Computed values

With r2SCAN ΔSCF on r2SCAN+rVV10 geometries, we obtain for a surface Ti atom (bonded to 2 H and 7 Si; level with the adsorbate-free surface's top heavy atom) beside intact adsorbed trisilylamine on bare TiSi2 (001) substrate (C54 phase) (coverage 0.64 per nm²) (remark: its lab check passed, but had no case like this; the thin slab distorts; the surface is metastable, as it has a lower form; its calibration, in a metal, may not carry over; at best metastable, as a reacted form is lower; a bond of the surface opens) an EB(Ti 2p3/2) (EF = 0, calibrated to one experimental line) of 453.96 eV. With r2SCAN ΔSCF on r2SCAN+rVV10 geometries, we obtain for a surface Ti atom (bonded to 3 O, and to F of the adsorbate; 0.6 Å above the adsorbate-free surface's top heavy atom) beside adsorbed atomic F on (111)-oriented TiN with O on every N site of the next growth layer and H attached to one of every three such O atoms (coverage 1.08 per nm²) (remark: its lab check passed, but had no case like this; an idealized termination; its calibration, in a metal, may not carry over; a bond of the surface opens) an EB(Ti 2p3/2) (EF = 0, calibrated to one experimental line) of 455.99 eV.